Simulation summary

compound  space group  theory  E_f [eV atom⁻¹]
K2BeZnAs2  Pmmn  r²SCAN+rVV10  -0.6